{"formula": "W₂VCN₂", "sg": "P3m1", "case": "point defect v_C (q = 0), 24-atom cell, from the pure elements", "xc": "r²SCAN", "energy of formation [eV]": 2.30}
{"formula": "RhTe₆Cl₃", "sg": "R3̄c", "case": "point defect V_Te (q = 0), 40-atom cell, from the pure elements", "xc": "LDA", "remark": "doubtful: it includes the strain energy of another functional's geometry", "energy of formation [eV]": 1.56}